Computed values

| compound | space group | case | theory | remark | result |
|---|---|---|---|---|---|
| NbW3S5Te3 | P3m1, trigonal | - | rev-vdW-DF2 | - | near-Fermi-level density of states (DOS, window half-width ≈ 0.4 eV) 0.287 states/eV per atom |
| Ba2PdAg3Bi4 | P-4m2, tetragonal | Mg dopant on an Ag site (Mg_{Ag}) (4-fold site), 16.7% Mg | EV93 | doubtful | near-Fermi-level density of states (DOS, window half-width ≈ 0.4 eV) 0.361 states/eV per atom |
| YSbS3 | P21/m, monoclinic | - | BLYP | - | orientationally averaged effective hole mass (harmonic average) 0.765 m_0 |
| CuAuSn (110) | F-43m, cubic | 4.3 Å film | HSE06 hybrid DFT | doubtful | near-Fermi-level density of states (DOS, window half-width ≈ 0.2 eV) 0.581 states/eV per atom |
| Sc9ZrIn2 | P4/mmm, tetragonal | Hf dopant on a Sc site (Hf_{Sc}) (site 2 of 4), 5.56% Hf | DFT (PBEsol) | - | near-Fermi-level density of states (DOS, window half-width ≈ 0.4 eV) 1.308 states/eV per atom |
| ZrSn4S2Se8 | Cm, monoclinic | two-dimensional (2D) nanosheet, 1 layer | HSE06+D3(BJ) | - | theoretical Eg 1.0 eV |
| Mg7Sn | I4/mmm, tetragonal | Bi dopant on a Sn site (Bi_{Sn}), 1 in 9 | HSE06 hybrid DFT | - | substitutional energy 0.0 eV |
| La6ZnBi2 (10-10) | P-62m, hexagonal | 15.0 Å film | HSE06 hybrid DFT | - | near-Fermi-level density of states (DOS, window half-width ≈ 0.2 eV) 1.132 states/eV per atom |